DFT (PBE) predicts that a (010)-oriented GeSc2SeTe3 surface [Imm2] (8.8 Å thick) has an electron affinity of 4.08 eV.
HSE03 gives a sheet of AlCl3 an electron affinity of 2.10 eV.
DFT (PBEsol) gives a V_Mo (q = 0) center in a sheet of MoS2 (periodic cell with 36 atoms) an electron affinity of 5.57 eV.
revPBE predicts that the (100) surface of LaBiOSe2 [P4/nmm] (8.2 Å film) has an electron affinity of 4.02 eV.
HSE06 hybrid DFT predicts that the (11-20) surface of Cs2O [R-3m] (4.3 Å film) has an electron affinity of 1.17 eV. As measured, Cs2O (R-3m) has an electron affinity of 0.6 eV (n-type).
DFT (PBEsol) predicts that a (010)-oriented ordered Sn0.25Ge0.75Te surface [Cm] (8.4 Å thick) has an electron affinity of 4.09 eV.
vdW-DF2 gives the (010) surface of SnGeO4 [Cmmm] (10.0 Å film) an electron affinity of 6.73 eV.
HSE06@PBE gives a (001)-oriented Al4GeO8 surface [C2/m] (15.1 Å thick) an electron affinity of 3.94 eV.
HSE06@PBE gives the (100) surface of rutile HfO2 [P42/mnm] (12.1 Å film) an electron affinity of 3.09 eV. Experiment gives HfO2 (phase not stated) an electron affinity of 2.5 eV.
vdW-DF-C09 predicts that a 2D sheet of ZrSSe [P3m1] (1-layer) (remark: doubtful) has an electron affinity of 5.13 eV.
r2SCAN meta-GGA predicts that the (10-10) surface of wurtzite GeC [P63mc] (8.4 Å film, hydrogen-capped) has an electron affinity of 1.47 eV.
DFT (PBEsol) gives a 2D sheet of Sn3Se2S2O2 an electron affinity of 4.69 eV.
DFT (PBE) predicts that a sheet of HfZrS4 [C2/m] (2 layers) has an electron affinity of 5.31 eV.
HSE06@PBE gives a (11-20)-oriented PbSiC2 surface [R3m] (6.8 Å thick) (remark: doubtful: the step to a band edge, which was taken from another method's bands, may not hold here) an electron affinity of 3.58 eV.
PBEsol+D3(BJ) gives a (0001)-oriented beta-Si3N4 surface (4.4 Å thick) an electron affinity of 4.68 eV. In the lab, Si3N4 (amorphous) shows an electron affinity of 2.1 eV.
RPBE+D3 gives a sheet of Bi2InSbTe6 [Pm] (1 layer) (remark: doubtful) an electron affinity of 4.62 eV.
HSE06@PBE predicts that a (001)-oriented β-TaNO surface (5.1 Å thick) has an electron affinity of 4.06 eV.
DFT (PBEsol) predicts that a neutral Se vacancy in a sheet of GeSe (36-atom cell) has an electron affinity of 3.87 eV.
DFT (PBEsol) predicts that the (11-20) surface of In2PSb [P3m1] (17.8 Å film) has an electron affinity of 4.37 eV.
PBEsol+D3 predicts that a (010)-oriented MgGeAs2 surface [Pna21] (4.2 Å thick) has an electron affinity of 4.12 eV.
PBE+D3(BJ) predicts that a neutral O vacancy in a sheet of H2CdO2 (35-atom cell) (remark: doubtful) has an electron affinity of 1.27 eV.
PBE+D3(BJ) predicts that a V_Se (q = 0) center (site 3 of 3) in a sheet of ordered As2S1.5Se1.5 (periodic cell with 30 atoms) (remark: doubtful) has an electron affinity of 4.23 eV.
PW91 gives the (110) surface of ZrGeTe4 [Cmc21] (11.6 Å film) an electron affinity of 4.12 eV.
DFT (PBE) predicts that a (110)-oriented Cs2TlFeF6 surface [Fm-3m] (13.3 Å thick) has an electron affinity of 4.23 eV.
RPBE gives a sheet of In2GaSb3Te9 (remark: doubtful) an electron affinity of 4.42 eV.
DFT (PBEsol) gives a (001)-oriented α-CsReO4 surface [I41/amd] (11.0 Å thick) an electron affinity of 3.22 eV.
DFT (PBE) predicts that the (110) surface of CaV2O6 [C2/m] (6.8 Å film) has an electron affinity of 4.66 eV.
DFT (PBEsol) gives a (001)-oriented beta-InGaO3 surface (17.7 Å thick) an electron affinity of 5.92 eV.
r2SCAN+D3(BJ) predicts that a 2D sheet of ordered In0.25Ga0.75Se [Cm] (1-layer) (remark: doubtful) has an electron affinity of 3.77 eV.
LAK predicts that a (100)-oriented rutile GeO2 surface (11.1 Å thick) has an electron affinity of 5.82 eV.
LAK gives a (110)-oriented NbP surface [I41md] (8.2 Å thick) an electron affinity of 3.87 eV.
DFT-LDA gives a 2D sheet of MnBi2Te4 [R-3m] (1-layer) an electron affinity of 4.36 eV.